First-principles data

With N12, we obtain for FeAg2CuO4 (P2/m) (remark: doubtful: the moment doesn't fit the electron count, so bands are partly filled on this k-mesh) a largest spin moment on one atom of 1.403 μB. Calculations on a NiBiO4(110) slab (I4_1md) (7.1-Å-thick slab) with HISS yield a largest spin moment on one atom of 1.026 μB. With r2SCAN, we obtain for a K2MnHgCl6(110) slab (P-1) (7.2-Å-thick slab) (remark: not the ground state) a largest spin moment on one atom of 4.391 μB. With HLE16, we obtain for Sb substituting for Ge in SnGeO3 (P21/c) (1 in 8) a largest spin moment on one atom of 0.181 μB. Calculations on a FeSO4(100) slab (Pmn2_1) (5.9-Å-thick slab) with GAM (remark: not the ground state) yield a largest spin moment on one atom of 3.619 μB. Calculations on InMnI3 (C2/m) with HSE06 (remark: not the ground state) yield a largest spin moment on one atom of 4.479 μB. With BEEF-vdW, we obtain for P on the O site (next to 6 Sr) in ordered Ba0.25Sr0.75O (Pm-3m) (1 of 16 replaced) (remark: doubtful: differences from other cells or methods may come from unequal k-meshes, smearings or other settings) a largest spin moment on one atom of 0.287 μB. With MS-PBEl, we obtain for a Zr2VN2(100) slab (C2/m) (9.0-Å-thick slab) (remark: doubtful: differences from other cells or methods may come from unequal k-meshes, smearings or other settings) a largest spin moment on one atom of 2.122 μB. Calculations on a neutral Ga-on-Sb antisite (site 1 of 5) in Ga3Al3AsSb5 (P3m1) (36-atom cell) with LDA yield a largest spin moment on one atom of 0.000 μB. With optB88-vdW+U, we obtain for NiO (R-3m) a largest spin moment on one atom of 1.725 μB. In the lab, NiO (R-3m) shows an ordered moment of 2 μB (rhombohedral, for Ni, neutron diffraction). Calculations on VSnO4 (I4_1md) with r²SCAN+D3(BJ)-ATM yield a largest spin moment on one atom of 0.893 μB. With HSE06, we obtain for the (11-20) surface of SrCoSeO6 (P312) (4.9 Å film) a largest spin moment on one atom of 2.008 μB.